With DFT-r2SCAN, we obtain for MgLuNi<sub>2</sub>P<sub>2</sub> [P-3m1, No. 164] (on the lattice of MgLaNi2P2) an out-of-plane (c-axis) ρλ product of 18.13 10⁻¹⁶ Ω m².
With DFT-r2SCAN, we obtain for SrIrGe3 [I4mm] an out-of-plane (c-axis) ρλ product of 14.24 10⁻¹⁶ Ω m².
Calculations on Nb<sub>3</sub>Mo<sub>2</sub>Pd [P4/mmm, No. 123] with DFT-r2SCAN yield an out-of-plane (c-axis) ρλ product of 11.57 10⁻¹⁶ Ω m².
Calculations on hexagonal close-packed Sn with DFT-PBEsol yield an out-of-plane (c-axis) ρλ product of 6.404 10⁻¹⁶ Ω m².